r2SCAN with spin–orbit coupling predicts that mobile electrons in Na3SmBr6 in R-3, #148 (remark: The electrons are so heavy that they may hop rather than move in bands, which the calculation assumes) has a Seebeck coefficient S at T = 900 K and doping concentration 1e+18 cm⁻³ of -808 uV/K, a Seebeck coefficient S at T = 900 K and doping concentration 1e+19 cm⁻³ of -609 uV/K, a Seebeck coefficient S at T = 900 K and doping concentration 1e+20 cm⁻³ of -411 uV/K and a Seebeck coefficient S at T = 900 K and doping concentration 1e+21 cm⁻³ of -209 uV/K.